Simulation summary

Within r2SCAN+rVV10, a surface Si atom (bonded to 3 N, and to Mo of the adsorbate; 0.1 Å below the adsorbate-free surface's top heavy atom) beside reacted Mo(CO)6 (split into C5MoO5 (on N and Si) and CO (on N and Si)) on bare (0001)-oriented β-Si3N4 surface (coverage 0.67 per nm²) (remark: the surface is metastable, as it has a lower form; other products may be lower) is found to have a shortest Si-N bond distance of 1.76 Å, a largest bonded Si–N distance of 1.83 Å and a length of the Si-Mo bond to the adsorbed species of 2.51 Å.